First-principles data

When the gas-phase protolysis BF(CH3)2 + HF → BF2CH3 + CH4 is calculated with CCSD(T)//ωB97X-D3(BJ), the enthalpy change from reactants to products at 298 K is -150.5 kJ mol⁻¹.